DFT results

- van der Waals heterostructure of monolayer ZrS₂ on polar monolayer Ga₂Se₃ (α-In₂Se₃ structure), 1×1/1×1 stack, matching strain applied to the polar layer, its 6-fold side facing ZrS₂ and its polarization P pointing away: optB86b-vdW (remark: not checked against measurements) interlayer cohesive energy 22.06 meV/Å^2, van der Waals gap (distance between facing atomic planes) 3.010 Å
- van der Waals heterostructure of monolayer SnS₂ on polar monolayer Ga₂S₃ (α-In₂Se₃ structure), 1×1/1×1 stack, matching strain applied to the polar layer, its 6-fold side facing SnS₂ and its polarization P pointing away: r2SCAN+rVV10 (remark: not checked against measurements) interlayer cohesive energy 16.07 meV/Å^2, van der Waals gap (distance between facing atomic planes) 3.070 Å, change in electrostatic potential from the vacuum below to the vacuum above -1.535 V, electron transfer to SnS₂ from the polar layer 0.17 ×10¹² cm⁻²
- monolayer H-WTe2 on a polar monolayer of α-In2Se3, 2×2 on √3×√3 cells, rotated by 30°, the polar layer strained to fit, the polar layer's dipole away from H-WTe2, which lies on its sixfold side: rev-vdW-DF2 (remark: not checked against measurements; rough, as the gap is nearly or fully closed) interlayer cohesive energy 17.29 meV/Å^2, van der Waals gap (distance between facing atomic planes) 3.490 Å, change in electrostatic potential from the vacuum below to the vacuum above -0.579 V
- multilayer WS₂ (N = 5) with layer sequence AbA BcB AbA BaB AcA, stacking listed bottom to top, anions in uppercase: r2SCAN+rVV10 (remark: not checked against measurements) binding energy per pair of adjacent layers 22.42 meV/Å^2, electrostatic potential difference (vacuum above minus vacuum below) -53.2 mV, out-of-plane 2D polarization (positive upward) -0.471 pC/m
- 5-layer stack of MoS2 in AbA CaC AcA CaC AcA stacking, stacking listed bottom to top, anions in uppercase: LDA (remark: not checked against measurements; the LDA lacks long-range dispersion) binding energy per pair of adjacent layers 12.79 meV/Å^2
- AbA-BaB-AcA-stacked MoS₂/WS₂/WS₂ heterotrilayer (bottom layer first), sites labeled bottom to top, uppercase for anions and lowercase for cations, strained to the same lattice parameter: LDA (remark: not checked against measurements; the LDA lacks long-range dispersion) binding energy per pair of adjacent layers 12.43 meV/Å^2
- monolayer HfS2 on a polar monolayer of CuInP2S6, √3×√3 on 1×1 cells, rotated by 30°, the polar layer strained to fit, the polar layer's dipole away from HfS2, which lies on its side without the Cu: rev-vdW-DF2 (remark: not checked against measurements) interlayer cohesive energy 17.32 meV/Å^2, van der Waals gap (distance between facing atomic planes) 3.030 Å, change in electrostatic potential from the vacuum below to the vacuum above -0.459 V
- vertical stack of monolayer WS₂ (top) and polar monolayer CuInP₂Se₆ (bottom), 2×2/1×1 interface, polar sheet strained to commensurability, its P toward WS₂, Cu-side contact: rev-vdW-DF2 (remark: not checked against measurements) interlayer cohesive energy 18.99 meV/Å^2, van der Waals gap (distance between facing atomic planes) 3.300 Å, change in electrostatic potential from the vacuum below to the vacuum above 0.269 V
- bilayer of MoSSe (S-Mo-Se from the bottom) on MoSe2 sliding from AbA BcB to AbA CaC stacking, sites labeled bottom to top, uppercase for anions and lowercase for cations, strained to the same lattice parameter: optB86b-vdW (remark: not checked against measurements; sensitive to the choice of valence shells) interlayer binding energy (in AbA BcB stacking) 25.56 meV/Å², sliding barrier (out of AbA BcB stacking) 20.57 meV per unit cell, sliding barrier per area (out of AbA BcB stacking) 2.240 meV/Å², interlayer sliding barrier starting from the AbA CaC configuration 13.55 meV per unit cell, peak interlayer shear stress (out of AbA BcB stacking) 576 MPa
- vertical stack of monolayer MoS₂ (top) and polar monolayer CuInP₂S₆ (bottom), (2×2)/(1×1) heterostructure, polar layer lattice-matched by strain and polarized away from the MoS₂ on its Cu-free face: rev-vdW-DF2 (remark: not checked against measurements) interlayer cohesive energy 16.55 meV/Å^2, van der Waals gap (distance between facing atomic planes) 3.250 Å, change in electrostatic potential from the vacuum below to the vacuum above -0.461 V
- 180°-twisted (antiparallel) HfS₂ bilayer whose stacking slides from AbC AcB to AbC BaC, under +4% biaxial strain, stacking listed bottom to top, anions in uppercase: LDA (remark: not checked against measurements; the LDA lacks long-range dispersion) interlayer cohesive energy 9.54 meV/Å^2
- 8-layer stack of BN in Ab Bc Ca Ab Bc Ca Ab Bc stacking, stacking listed bottom to top, anions in uppercase: LDA (remark: not checked against measurements; the LDA lacks long-range dispersion) binding energy per pair of adjacent layers 10.26 meV/Å^2
- 3-layer stack of GaS in AbbA BaaB AbbA stacking, stacking listed bottom to top, anions in uppercase: LDA (remark: not checked against measurements; the LDA lacks long-range dispersion) binding energy per pair of adjacent layers 8.46 meV/Å^2
- single WSe₂ layer on BcB sites between two MoSe₂ layers on AbA sites, sites labeled bottom to top, uppercase for anions and lowercase for cations, strained to the same lattice parameter: LDA (remark: not checked against measurements; the LDA lacks long-range dispersion) binding energy per pair of adjacent layers 12.57 meV/Å^2
- 180°-twisted (antiparallel) SnSe₂ bilayer whose stacking slides from AbC AcB to AbC BaC, under -2% biaxial strain, stacking listed bottom to top, anions in uppercase: optB86b-vdW (remark: not checked against measurements; sensitive to the choice of valence shells) interlayer cohesive energy 21.28 meV/Å^2, energy barrier for interlayer sliding 21.08 meV per unit cell, interlayer sliding barrier per unit area 1.727 meV/Å^2, maximum shear stress along the interlayer sliding path 402 MPa
- bilayer of MoSSe (S-Mo-Se from the bottom) on MoSSe (Se-Mo-S from the bottom) sliding from AbA BaB to AbA CbC stacking, stacking listed bottom to top, anions in uppercase: optB86b-vdW (remark: not checked against measurements; sensitive to the choice of valence shells) interlayer E_b (AbA BaB) 24.89 meV/Å^2, interlayer sliding barrier starting from the AbA BaB configuration 18.11 meV per unit cell, area-normalised barrier to interlayer sliding from AbA BaB stacking 2.010 meV/Å^2, sliding barrier height (initial stacking AbA CbC) 10.00 meV per unit cell, peak shear stress between the layers on leaving the AbA BaB registry 481 MPa